TiMoNiAl in #216 was studied in SOGGA11, where its formation energy equals -0.23 eV per atom.
MgTl2SiTe4 in #121 (-1.5% uniaxial strain along [100]) was studied in AM05, where its volume equals 30.8 Å³ per atom.
Within vdW-DF-cx, sodium azide in #140 is found to have a lowest optical phonon at the zone centre (negative if imaginary) of 119.7 cm⁻¹.
SrHOBr in P63mc was studied in MS2 (remark: doubtful: it includes the strain energy of another functional's geometry), where its formation energy equals -2.12 eV per atom.